HSE06 gives the GeO2/Ge(001) interface with Al substituting the Ge of a dangling bond backed by two Ge and one O (0.8 Å on the germanium side of interface no. 1) (remark: one site in one model; shallow levels aren't counted; the defect moves or rebonds away from this site) a preferred charge state for a Fermi level at the Ge valence-band edge of -1 e and an equilibrium charge state at E_F = E_C in Ge of -2 e.